Computed values

At the HISS level, In2PAs (Pmn21) shows a calculated smallest direct gap of 1.046 eV.
At the PET-OMat-S (machine-learned potential) level, a Se atom occupying a S lattice site (SeS) (site 2 of 2) in ScIn3S6 (R3) (on 1 of 18 sublattice sites) shows an energy of substitution of 0.22 eV.
At the HSE12s level, the (100) surface of NbMo2Al8 (C2/m) (4.5 Å film) (remark: doubtful: it includes the strain energy of another functional's geometry) shows a γ_surf of 2.22 J/m2.
At the PET-MAD-S 1.6 (machine-learned potential) level, Mg6Se2STe3 (P31m) shows a mean atomic volume of 29.2 Å3/atom.
At the DFT-PBEsol level, a neutral Pd vacancy (VPd) (site 3 of 5) in ZrPd14Sn (P4/mmm) (32-atom cell, chemical potentials of the pure elements) shows a ΔE_f of 1.81 eV.
At the DFT-PBEsol level, Pd2AuGa2 (P4/mbm) shows an enthalpy of formation of -0.50 eV atom⁻¹.
At the DFT-r2SCAN level, Zr substituting for Sc (site 1 of 2) in Y2Sc3GaN6 (C2/m) (8.33% Zr) shows an a-axis lattice constant of 14.19 Å, a lattice constant b of 3.273 Å, a length of lattice vector c of 6.536 Å, a ⟨d⟩ from the doped site to its 6 NNs of 2.259 Å and a change in cell volume per atom of 0.270 %.
At the r2SCAN+D3(BJ) level, V2CAs2 (R-3m) shows an electronic DOS in a window of about ±0.2 eV centered on the Fermi energy of 0.649 states/eV per atom.
According to DFT-r2SCAN, a Cd atom occupying a Ga lattice site (CdGa) in Hf4ZnGa (P4/mcc) (on 1 of 4 sublattice sites) has an a-axis lattice constant of 6.854 Å, a length of lattice vector c of 5.035 Å, a ⟨d⟩ from the doped site to its 10 NNs of 2.875 Å and a change in cell volume per atom of 1.416 %.
According to DFT-r2SCAN, MnCo2Ni4 (Cm) has an a-axis lattice constant of 4.345 Å, a lattice constant b of 2.511 Å, a length of lattice vector c of 14.25 Å, a D_calc of 8.751 g/cm³, an average nearest-neighbor distance ⟨d_NN⟩ of 2.481 Å and a mean bond length at the Mn site for 12-fold coordination of 2.512 Å.
At the DFT-r2SCAN level, Pd2AlS3 (Cm) shows a mean bond length at the Al site for 4-fold coordination of 2.285 Å.
According to DFT-r2SCAN, the (100) face of RuGeSi (P4/nmm) (10.2 Å slab) has a γ_surf of 1.23 J/m2.